Calculated properties

crystal  space group  case  experimental value  theory  remark  bulk modulus [GPa]
Sc2YAlO6 (scandium yttrium aluminum oxide)  P-6m2  -  -  SevenNet-0 (machine-learned potential)  -  152
Ba2LaNbO6 (barium lanthanum niobium oxide)  C2/m  -  -  MACE-MPA-0 (machine-learned potential)  -  119
MgZrN2 (magnesium zirconium nitride)  R-3m  -  -  PBEsol  -  188
B2 TiRu  Pm-3m  -  -  PBE  -  215
intermetallic CoCu2Al  Immm  -  -  PET-OMat-S (machine-learned potential)  -  150
MnPtSn  P42/mmc  -  -  MACE-MPA-0 (machine-learned potential)  -  113
TlI-type TlCl  -  -  TlCl (Pm-3m): bulk modulus = 23.5 GPa  LDA  -  29
ZnCNi3  Pm-3m  -  -  MACE-MPA-0 (machine-learned potential)  -  181
trigonal Te  P3121  -  bulk modulus = 23 GPa (298 K)  LDA  -  40
Ta2NbC3 (tantalum niobium carbide)  P-3m1  -  -  PBEsol  -  336
La2TiFeO6 (lanthanum titanium iron oxide)  Fm-3m  -  -  PET-OMat-S (machine-learned potential)  -  151
Al2NP  R3m  -  -  PBE+D3(BJ)  -  118
Ni  -  -  bulk modulus = 188 GPa (fcc, 0 K)  PET-OMat-S (machine-learned potential)  -  207
L12 Pt3Fe  -  -  -  SevenNet-0 (machine-learned potential)  not the ground state  262
2H-GaP  -  -  GaP (F-43m): bulk modulus = 88.3 GPa  PBEsol  -  84
In2GaP2As  P3m1  -  -  PBEsol  -  66
Ta3WS8  Cmmm  -  -  PET-OMAD-S (machine-learned potential)  -  125
ZnGeAs2  P-4m2  -  -  SevenNet-0 (machine-learned potential)  -  58
Bi2O2S  I4/mmm  -  -  PBE+D3(BJ)  -  89
BaSrHf2O6  P4/mmm  -  -  PBE  -  160
Ba3HfSn2O9 (barium hafnium tin oxide)  P4/mmm  -  -  SevenNet-l3i5 (machine-learned potential)  -  146
Pd4GeSi3  Pm  -  -  MACE-MPA-0 (machine-learned potential)  -  134
Fe3Ag  Pm-3m  -  -  PET-OMat-S (machine-learned potential)  -  127
B1 PbTe  -  -  bulk modulus = 41.1 GPa (NaCl type, single crystal, 298 K, ultrasonic)  vdW-DF-cx  -  45
Zr2O3Se  Pmm2  -  -  SevenNet-0+D3(BJ) (machine-learned potential)  -  78
WMoO4  P-421m  -  -  PET-MAD-S 1.6 (machine-learned potential)  -  254
intermetallic Ti3Zn  Pm-3m  on the lattice of Ti3Au  -  r2SCAN  -  100
InAl5Sb6 (indium aluminum antimonide)  Pmm2  -  -  PBEsol  -  52
intermetallic Th2Al  I4/mcm  -  -  SevenNet-l3i5 (machine-learned potential)  -  72
intermetallic TiAlCu2  P4mm  -  -  EAM (force field)  doubtful: it relaxed to a cell whose proportions differ from the given one's by over 8%  86
Au2GaSn2Sb (gold gallium tin antimonide)  P-4m2  -  -  MACE-MPA-0 (machine-learned potential)  -  67
InB3As4  P-43m  -  -  PBEsol  -  104